DFT results

| Crystal | Symmetry | Case | Functional | Remark | Result |
|---|---|---|---|---|---|
| witherite (BaCO3) | Pnma | Y on Ba's site | DD-RSH-CAM | - | (-1/+1) transition level above the valence band 6.84 eV; (-1/+1) transition level below the conduction band 2.26 eV |
| monoclinic hafnium oxide | P21/c | nitrogen–tantalum defect pair (N_{i}–Ta_{Hf}) | HSE06 | Ta_Hf–N_i can rearrange into a lower defect | (-4/-3) transition level above the valence band 5.65 eV; (-4/-3) transition level below the conduction band 0.04 eV |